First-principles data

compound, symmetry, system, method, remark, result
"Si(111), with one H on each top Si atom", -, "etch step (*Si)SiH(OH)2 + HF(g) → *SiH + SiHF(OH)2(g) (HF breaking the last Si-Si back bond), 1.15 nm² cell", r2SCAN+rVV10, not checked against measurements, E_ads = E(surface + reactant) − E(surface) − E(reactant) -0.51 eV; net energy change from isolated reactants to isolated products -1.39 eV; adsorbed product complex energy with respect to the isolated reactants -1.62 eV; desorption energy of the gas-phase product 0.23 eV
CsCl-type MgPd, Pm-3m, r2SCAN structure, DFT (PBEsol), the lattice has imaginary phonons at 295 K in one or more functionals, ρλ at constant λ 8.04 ×10⁻¹⁶ Ω m²
bare copper(111), -, "reaction MoO2Cl2 → MoO2Cl* + Cl* at a full inhibitor layer of acetic acid (bound by AcOH → C2H3O2* + ½ H2; 6.7 per nm²), 1.48 nm² surface unit cell, gas-phase pressure of 10 Pa", transition-state theory on optB88-vdW//r2SCAN+rVV10, "not checked against measurements; from a constrained structure, not a true saddle; the inhibitors move aside, over an unknown barrier; the top may be a constrained point on the way into the layer; with estimated vibrations", "Arrhenius activation energy of the reaction from the adsorbed state at 400 °C 0.63 eV; log10 of the forward rate constant from the adsorbed state (s⁻¹) at 400 °C 8.6; decadic logarithm of the reverse reaction rate constant, k in s⁻¹, at 400 °C 7.1; log₁₀ of the forward reaction rate per surface site (s⁻¹) at 400 °C, back reaction ignored -1.1"
gas-phase DEA channel Ag(OH) + e⁻ → Ag⁻ + OH, -, -, CCSD(T)//ωB97X-D3(BJ), not checked against measurements, thermochemical reaction threshold ΔE(0 K) 1.11 eV